ordered Ta0.5Nb0.5P [Cm], under an applied pressure of 3 GPa / PBE / longest Nb–neighbour distance in the first coordination sphere: 2.533 Å / relative volume change: -1.472 %
ordered NbAs0.25P0.75 [Pmm2], biaxially strained by +1% in the (001) plane / r²SCAN / longest Nb–neighbour distance in the first coordination sphere: 2.623 Å / relative change in the (001) interplanar spacing: -0.878 %
NbTi3O8 [C2/m], -1.2% biaxial strain in the (001) plane / PBE / longest Nb–neighbour distance in the first coordination sphere: 2.019 Å / relative change in the (001) interplanar spacing: 1.437 %
HfTa2NbN4 [Cmmm] / PBE / longest Nb–neighbour distance in the first coordination sphere: 2.242 Å
Nb3Mo3PtAl [Pmm2], biaxially strained by -0.75% in the (100) plane / PBEsol / longest Nb–neighbour distance in the first coordination sphere: 3.090 Å / relative change in the (100) interplanar spacing: 0.452 %